When MoOCl4* → MoCl4* + O* on Cl-precovered, Si-terminated tetragonal MoSi2(112) (6.5 Cl/nm²) (cell cross-section 1.24 nm^2) is calculated with harmonic transition-state theory on r2SCAN+rVV10//rev-vdW-DF2 (remark: the same calculation in rev-vdW-DF2 missed its lab check on clean surfaces' barriers; the surface itself rearranges; the layer rearranges into a higher form than its reference, and a lower one may exist; an adsorbed state may be short-lived; may include a further rebuilding of the surface; the barrier may be far too high, as the top wasn't joined to the reactant; no saddle, as the path falls straight to the products; may be too fast, as any rise to the separated fragments isn't counted), the log10 of the forward rate constant in s⁻¹ at 200 °C is 7.3, the log10 of the forward rate constant in s⁻¹ at 300 °C is 7.9 and the log10 of the forward rate constant in s⁻¹ at 400 °C is 8.3. We ran RPBE on rescaled rev-vdW-DF2 geometries on diffusion of subsurface P toward the Si-terminated TaSi2(10-12) surface (1.0 × 10¹⁴ P atoms/cm², migration from the most favorable site 2.15–4.3 Å deep to the most favorable one no deeper than 2.15 Å) (remark: not checked against measurements; metastable, as a structure with a displaced host atom lies over 1 eV lower; a lower route may have been missed; the saddle leads to a state with a displaced host atom; not the effective barrier, as the route passes a lower minimum that would trap the atom) and found that its energy of the saddle point relative to the starting site, without zero-point energy is 0.18 eV. When an extra C atom in amorphous W2C (mean over cells, without zero-point energy) is calculated with RPBE on rescaled r2SCAN geometries (remark: not checked against measurements; an unconverged hop may be higher; exchange with the host's own atoms wasn't searched, and may be easier; for H in metallic glasses such barriers are mostly above the measured ones; a learned potential made the glass), the EP per atom, from diamond is 2.22 eV and the diffusion barrier is 2.37 eV. When β-Ga2O3 (C2/m) with Mn on 8.33% of the Ga sites (3.2×10²¹ cm⁻³) (periodic array of neutral dopants, site beside 6 O, at the undoped r2SCAN lattice, site symmetry m, no spin-orbit coupling) is calculated with r2SCAN meta-GGA (remark: not checked against measurements; another form is close in energy, and other methods may prefer it), the ΔE_VBM (doped minus undoped, host cores aligned) is 0.009 eV, the VBM spectral weight is 78 %, the percentage contribution of manganese to the valence band maximum (VBM) is 4.7 %, the valence band edge spin splitting (minority minus majority) is 0.017 eV, the shift of the conduction band minimum on doping, referenced to the host atomic cores is 0.211 eV and the remaining spectral weight at the bottom of the conduction band is 96 %. When an O atom (neighbours Ga at 1.81 Å (which has 4 O), Ga at 1.89 Å (5 O), Ga at 1.94 Å (5 O)) in amorphous-phase Ga2O3 (pristine, quenched model 5, 1 eV broadening, energies calibrated against the measured ZnO peak) is calculated with r2SCAN with half a core hole (remark: not checked against measurements; a learned potential made the glass), the maximum cross-section σ_max of the 1st of 4 O K-edge absorption peaks is 0.89 Mb, the O K-edge XANES peak height (absolute cross section, 2nd of 4 peaks) is 0.91 Mb, the oxygen K-edge X-ray absorption cross section at peak 3 of 4 is 0.86 Mb and the O K-edge XAS peak cross-section (peak 4 of 4) is 0.55 Mb. We ran rev-vdW-DF2 on H at a subsurface interstitial site of Ti(0001) (1.9 H/nm², most stable site at depth ≤ 2.15 Å) (remark: magnetic, but relaxed without spin) and found that its signed vertical distance of H above the clean slab's top atoms is -1.07 Å, its distance between H and the closest Ti atom is 2.04 Å and its Bader charge of the hydrogen atom is -0.71 e. We ran DFT-LDA on a CaTiO3-based perovskite alloy with 4 Na on the Ca sublattice and 4 Nb on the Ti sublattice per 8 formula units (one special quasirandom structure, stress-free, space group P1, pseudo-cubic axes ordered a ≤ b ≤ c) (remark: not checked against measurements; the perovskite cell's tilts and polarity may come from its cation order; the cell is polar, so this may be a frozen ferroelectric's response; includes local shifts around the defects) and found that its ionic polarisation (point-charge model, formal valences) is 9.6 μC/cm². We ran HSE06 (partly with r2SCAN force constants) + T-matrix and Boltzmann transport on Ba_{Si} in elemental silicon (q = +1, spin 1/2, with off-center relaxation of Ba, defects at 1×10²⁶ m⁻³, phonon-electron scattering omitted) (remark: the same calculation in r2SCAN missed its lab check on dopants that give free carriers; leaves out scattering by the defect's spin or reorientation; from a small supercell, whose images affect the defect strongly; rough, as an atom is too loosely held to be harmonic) and found that its mode-averaged phonon-defect scattering rate at ν = 1 THz is 1.9 ns⁻¹, its mode-averaged phonon-defect scattering rate at ν = 1.5 THz is 250 ns⁻¹, its mode-averaged phonon-defect scattering rate at ν = 2 THz is 260 ns⁻¹, its mode-averaged phonon-defect scattering rate at ν = 3 THz is 110 ns⁻¹, its mode-averaged phonon-defect scattering rate at ν = 4 THz is 200 ns⁻¹ and its mode-averaged phonon-defect scattering rate at ν = 6 THz is 200 ns⁻¹. We ran r2SCAN+rVV10//rev-vdW-DF2 on the reaction BH3* → BH2* + H* on Mo(321) precovered with 7.2 Br per nm² (1.11 nm² cell) (remark: not checked against measurements) and found that its reaction energy relative to isolated adsorbed species, without coadsorbate interactions is -0.59 eV. We ran optB88-vdW//rev-vdW-DF2 on the reaction Si3H8* → SiH3SiH2* + SiH3* on Co/Si-terminated CoSi(100) precovered with 8.5 Cl per nm² (1.17 nm² cell) (remark: the same calculation in rev-vdW-DF2 missed its lab check on clean surfaces' barriers; the surface itself rearranges; no saddle, and the path may rise further) and found that its highest energy on the proposed pathway, relative to the vapor-phase reactant is 2.14 eV. We ran ωB97M-V/SMD//B3LYP-D4 on the reaction of the H2PO4⁻ anion with Si(OSiH3)3–OSiH3 (model compound for SiO2) that cleaves the Si–O linkage in water (3 added explicit waters, c(etchant) = 1 mol/L, along the associative path) (remark: this method missed its lab check) and found that its reactant complex (RC) electronic energy relative to infinitely separated reactants is -38.9 kJ mol⁻¹, its ΔE‡_el (separated reactants → TS1, Si-O bond formation) is -26.5 kJ mol⁻¹, its ΔE_elec of the intermediate (adduct) vs. separated reactants is -47.0 kJ mol⁻¹, its relative electronic energy of transition state 2 (Si-O scission and H transfer, separated reactants as zero) is -12.5 kJ mol⁻¹ and its ΔE_elec of the product complex vs. separated reactants is -48.8 kJ mol⁻¹. We ran DD-r2SCAN on Se_{O} in zinc monoxide (total magnetic moment 1 μB for q = +1 and 0 μB for q = 0) (remark: the carrier changes its orbital on the way; from an extrapolated curve; such barriers missed their lab check, and real ones can be far lower) and found that its classical activation energy for hole capture at charge 0, from the CC diagram is 0.01 eV.